First-principles data

## Cu<sub>2</sub>HfS<sub>5</sub>Sr<sub>2</sub> (No. 12)
GW (G0W0@r²SCAN) results
calculated VBM–CBM gap: 1.32 eV

## K4Ce3AgS8 (R-3m)
HSE06 results
calculated VBM–CBM gap: 1.19 eV

## alpha-MnS (No. 225), structure relaxed at the r²SCAN level
r²SCAN+DMFT at 600 K, paramagnetic results
calculated VBM–CBM gap: 2.70 eV

## LaO<sub>6</sub>PtRa<sub>2</sub> (No. 225)
HSE06 results
calculated VBM–CBM gap: 0.66 eV

## Cu2ZnSiS4 (Pmn21), on the r2SCAN structure
G0W0@PBE results
calculated VBM–CBM gap: 2.69 eV
lab value: band gap 3.25 eV (orthorhombic, wurtzite-derived)

## Cu2ZnSiSe2S2 (Fmm2)
GW (G0W0@r²SCAN) results
calculated VBM–CBM gap: 2.07 eV

## CeMoF6 (P312, No. 149)
HSE06 results
calculated VBM–CBM gap: 4.50 eV

## As<sub>2</sub>CaFeO<sub>10</sub>Zn (No. 2)
HSE06 results
calculated VBM–CBM gap: 2.58 eV